KAcSnS4 in P21/m was studied in r2SCAN+rVV10, where its average Bader volume of K equals 22.0 Å^3, its average Bader volume of Ac equals 24.8 Å^3, its average Bader volume of Sn equals 17.5 Å^3 and its average Bader volume of S equals 34.3 Å^3.
Cu₂FeZr₃S₈ in R3̄m was studied in r²SCAN, where its Cu-site Vzz equals 2.35 ×10²¹ V/m², its Cu quadrupolar asymmetry parameter ηQ equals 0.00, its Cu NQCC (absolute value) equals 12.5 MHz, its Cu NQR frequency ν_NQR (highest line) equals 6.25 MHz, its Fe-site Vzz equals -13.0 ×10²¹ V/m² and its Fe quadrupolar asymmetry parameter ηQ equals 0.00.
Within r²SCAN, La₃Pd₄In₂ in C2/m is found to have a reflectance (λ = 450 nm) of 40 %, a reflectance (λ = 550 nm) of 47 %, a reflectance (λ = 633 nm) of 55 % and a reflectance (λ = 650 nm) of 56 %.
Ti₂MoPt in Fm3̄m was studied in r²SCAN, where its ε2^inter(3 eV) equals 23 and its ε2^inter(5 eV) equals 9.4.